First-principles data

amorphous SiO2 with 4.1 OH per nm², reaction O-H* + HfCl4 → O-HfCl3* + HCl at a full inhibitor layer of CF3COOH (bound by CF3COOH + OH* → C2O2F3* + H2O; 3.4 per nm²), less one molecule per cell,, 1.45 nm² cell by r²SCAN+rVV10 (remark: one patch of a glass that a learned potential made; the slab has a lower form) -> Bader charge of the reacting O atom at the transition state -1.51 e, Bader charge of the reacting H atom at the transition state 0.47 e, Bader charge of the reacting Hf atom at the transition state 2.54 e, Bader charge of the reacting Cl atom at the transition state -0.48 e